[optB88-vdW+U] rhombohedral Mn3 Mo1 O6 (R-3): strong optical absorption onset E_onset at 10 μm⁻¹ = 1.327 eV, R(589 nm) = 20.14 %, refractive index at 589 nm = 2.228, imaginary part of the refractive index at 589 nm = 0.860, refractive index at 193 nm = 2.283, imaginary part of the refractive index at 193 nm = 1.157
[GGA-PBEsol] tetragonal Al4 Fe5 Sn1 (P4/mmm): computed bandgap energy = 0.00 eV
[MACE-MPA-0 (machine-learned potential)] hexagonal Bi1 C2 Zn1 Zr4 (P-6m2), under biaxial strain of +1% in the (10-10) plane: energy relative to the unstrained structure = 2.053 meV per atom, mean in-plane stress σ∥ (positive = tensile) = 1.822 GPa
[GGA-PBEsol] orthorhombic Fe13 Ni1 (Amm2), under biaxial strain of -1.5% in the (100) plane (remark: doubtful): cell length a = 3.903 Å, length of lattice vector b = 2.384 Å, unit cell dimension c = 29.30 Å, D_calc = 9.557 g/cc, mean nearest-neighbour distance = 2.383 Å, distance from iron to the closest atom in its first coordination shell = 2.376 Å
[MACE-MPA-0 (machine-learned potential)] rhombohedral Mg1 O6 Si1 Y2 (R-3) (remark: without LO-TO splitting): highest Γ-point phonon frequency = 719 1/cm
[GGA-PBEsol] orthorhombic Fe6 Mo1 Ti5 (Immm), +2.4% [100] uniaxial strain: cell length a = 4.232 Å, length of lattice vector b = 5.809 Å, unit cell dimension c = 12.26 Å, D_calc = 7.384 g/cc, mean nearest-neighbour distance = 2.502 Å, distance from iron to the closest atom in its first coordination shell = 2.499 Å
[r²SCAN] tetragonal Cu4 Pd1 (P4_2/m), (001) in-plane biaxial strain of +2.4%, no out-of-plane cell relaxation: N(E) within ~0.4 eV of EF = 0.305 states/eV per atom, energy relative to the unstrained structure = 13.20 meV per atom, mean in-plane stress σ∥ (positive = tensile) = 7.200 GPa
[LDA] orthorhombic Ag4 Au5 Pd1 (Cmmm): computed bandgap energy = 0.00 eV
[r2SCAN+D3(BJ)] monoclinic Li1 Na1 S1 Se3 V2 (C2/m), under biaxial strain of +1.5% in the (001) plane: atomic volume = 17.3 Å^3/atom
[MACE-MPA-0 (machine-learned potential)] tetragonal Ag1 Al1 Co2 Te4 (I-42m) (remark: not the ground state): heat of formation = -0.07 eV/atom
[WC] Sn2SSe, sheet, +2.25% biaxial strain in its plane: conduction band minimum below the vacuum level = 3.52 eV
[r²SCAN] monoclinic Au1 O2 Sr1 (C2/m) (remark: doubtful): directional harmonic mean hole mass ⟨1/mh*⟩⁻¹ = 1.456 mₑ
[LDA] cubic Cd3 Pb1 Se4 (Pm-3m), constrained to the Cd3PbS4 lattice: bulk elastic modulus = 126 GPa
[r2SCAN+SOC] Ca4Zn2Al (R-3m) (remark: doubtful: it includes the strain energy of another functional's geometry): heat of formation = -0.16 eV/atom
[vdW-DF3-opt2] rhombohedral Ag1 Bi1 Te2 (R-3m), P-3m1 before relaxation: computed bandgap energy = 0.00 eV; vs lab value: Ag1 Bi1 Te2 (rocksalt (B1), Fm-3m): band gap 0.3 eV
[MACE-MPA-0 (machine-learned potential)] triclinic B3 Cs1 S5 (P1), -3% [100] uniaxial strain: atomic volume = 24.2 Å^3/atom
[r2SCAN+D3(BJ)] trigonal Al2 Ca2 S5 (P-3m1): C13 = 23.57 GPa, C33 = 66.18 GPa, C44 = 18.88 GPa, Poisson's ratio from the Hill-averaged bulk and shear moduli = 0.274
[GGA-PBEsol] rhombohedral Ba2BiSbO6: median energy of optical excitations = 6.669 eV
[MS-B86bl] trigonal Li2 P2 Sn1 (P-3m1) (remark: doubtful: it includes the strain energy of another functional's geometry): heat of formation = -0.29 eV/atom
[HSE06+D3] monoclinic C7H4Br2O (P2_1/m): distance from hydrogen to the closest atom in its first coordination shell = 1.084 Å, d_max from H to its first coordination shell = 1.084 Å
[PET-OMAD-S (machine-learned potential)] trigonal S1 Zn1 (P3m1), under biaxial strain of -2.4% in the (11-20) plane: energy relative to the unstrained structure = 9.452 meV per atom, mean in-plane stress σ∥ (positive = tensile) = -3.284 GPa
[HSE] cubic Gd1 La6 Se8 (Fm-3m): heat of formation = -2.20 eV/atom
[GGA-PBEsol] tetragonal Cr3 V5 (P4/mmm), +2% [110] uniaxial strain: N(E) within ~0.2 eV of EF = 1.094 states/eV per atom, energy relative to the unstrained structure = 1.013 meV per atom, uniaxial stress (tension positive) = 1.365 GPa
[WC] RhPt2Cu4Ni (I4/mmm), -1.5% biaxial strain in the (001) plane, other dimensions held: N(E) within ~0.2 eV of EF = 1.362 states/eV per atom
[LDA] tialite (Al2TiO5): heat of formation = -3.44 eV/atom; vs lab value: formation enthalpy -2607.1 kJ/mol (rhomb, 298 K)
[GGA-PBEsol] trigonal Ca1 Cl6 Cs1 Sb1 (P312) (remark: doubtful): directional harmonic mean hole mass ⟨1/mh*⟩⁻¹ = 6.958 mₑ
[v2-sregTM] VMn2Al5 (I4/mmm): magnetization M = 0.51 μB/atom
[GGA-PBEsol] tetragonal Cu1 Mo8 (I4/mmm), +0.5% [110] uniaxial strain: N(E) within ~0.2 eV of EF = 0.786 states/eV per atom, energy relative to the unstrained structure = 0.251 meV per atom, uniaxial stress (tension positive) = 1.112 GPa
[HSE] monoclinic Pd1 Si4 Zr4 (C2/m) (remark: doubtful: it includes the strain energy of another functional's geometry): heat of formation = -1.06 eV/atom
[GFN1-xTB (tight binding)] Be4CdTe5 (P3m1): atomic volume = 23.7 Å^3/atom
[vdW-DF-C09] rhombohedral Cd1 Hf1 Mg3 O6 (R3m): N(E) within ~0.4 eV of EF = 0.283 states/eV per atom
[LDA] triclinic C17H15NS4 (P1): electron band mass = 2.82 mₑ